Calculated properties

RPBE//r2SCAN+rVV10 predicts that the etch step (*N)2Si(OH)2 + H2O(g) + H2O(g) → (*N)Si(OH)3 + *NH + H2O(g) (H2O breaking the Si-N back bond, with a second H2O as the proton's relay; once the site has reacted with 1 H2O; the site also has a dative bond to *NH2) on β-Si3N4(0001) with 6.0 × 10¹⁴ OH/cm² and 6.0 × 10¹⁴ NH/cm² (computational cell spanning 1.50 nm² in the surface plane) (remark: not checked against measurements; the surface is metastable, as it has a lower form) has a co-adsorption energy of the two reactant molecules (negative if bound) of -0.50 eV.
HSE06 on r2SCAN geometries gives an In atom (bonded to 5 O; 3.60 Å from the defect) at an O vacancy holding one H (charge -1; as H on metal; the missing O was bonded to 2 Ga and 1 Zn; nearest metals Ga at 1.4 Å, Ga at 2.1 Å, Zn at 2.6 Å, Ga at 2.9 Å and Ga at 3.1 Å) in amorphous In-Ga-Zn-O (In:Ga:Zn = 1:2:1) (remark: such values missed their lab check, which had only other elements; a learned potential made the glass; it may ionize in a larger cell; metals trap two of the electrons, and in HSE06 such forms are almost never as stable as charge +1) a nuclear quadrupole interaction constant C_Q(¹¹⁵In) of -100 MHz.
DFT-HSE06 gives interstitial O near the interface of ZrO2/SiO2 on Si(001) (0.2 Å into the amorphous SiO2 from interface 3, the second interface of SiO2 with ZrO2, bonded to 1 O + 2 Zr at charge 0, bonded to 2 Zr at charge -2) (remark: one site in one model; one charge is only metastable; the defect moves or rebonds away from this site; not converged with the cell's size; its depth differs with its charge; this method missed its lab check) an ε(0/-2) − E_VBM, Si of -0.80 eV, a thermodynamic transition level (0/-2), energy below the conduction band minimum of Si of 1.93 eV, a thermodynamic transition level ε(0/-2) relative to the valence band maximum of amorphous ZrO2 of 2.49 eV, a depth of the (0/-2) defect level below the conduction band edge of amorphous ZrO2 of 2.57 eV, a thermodynamic transition level ε(0/-2) relative to the valence band maximum of amorphous SiO2 of 3.04 eV and a depth of the (0/-2) defect level below the conduction band edge of amorphous SiO2 of 4.43 eV.
DFT-r2SCAN predicts that BAs (F-43m) with 6.25% of the B atoms replaced by Sn (2.3×10²¹ cm⁻³) (periodic dopants in charge state q = 0, undoped lattice parameters from r2SCAN, w/o SOC) (remark: not checked against measurements) has a number of conduction electrons per impurity atom of 1.